{"formula": "AsBa2BiMg", "sg": "No. 36", "xc": "r2SCAN+rVV10", "calculated band gap [eV]": 0.62}